Computed values

diamond cubic Si [Fd-3m], F_i-Sn_Si pair, charge 0, spin 1/2, about Cs symmetry, nucleus: Si with 4 Si at 2.36 Å, 4.45 Å from the atom with the most spin, mean of 3 alike by HSE06 (remark: this charge is never the stable one; probably depends on the cell's size; the isotropic part lacks core polarization) => ²⁹Si Fermi contact term -30.4 MHz, ²⁹Si dipolar hyperfine coupling T (A∥ = a_iso + 2T) 0.24 MHz